1. breakdown of CH2C(C)CH2 already adsorbed on ruthenium (10-11) into CH2CC* and CH2*: rev-vdW-DF2 (remark: this method missed its lab check) activation barrier from the adsorbed reactant 0.74 eV
2. the reaction RhO(CH2CHCHCH2)* → Rh(CH2CHCHCH2)* + O* on Rh(111): rev-vdW-DF2 (remark: this method missed its lab check; the saddle has no imaginary mode on a rigid slab; DFT didn't follow the whole path) activation barrier from the adsorbed reactant 0.02 eV